DFT results

Formula & Space group & System & Method & Static dielectric constant κ \\
\hline
Lu3NbO7 & #62 & - & PBEsol & 26 \\
KB2SbO6 & #148 & - & PBEsol & 7 \\
Si4AsN3O2 & #9 & P1 ordered phase, 31% dissimilar pairs & PBEsol & 8 \\
sodium hexafluorotitanate & #162 & - & PBEsol & 6 \\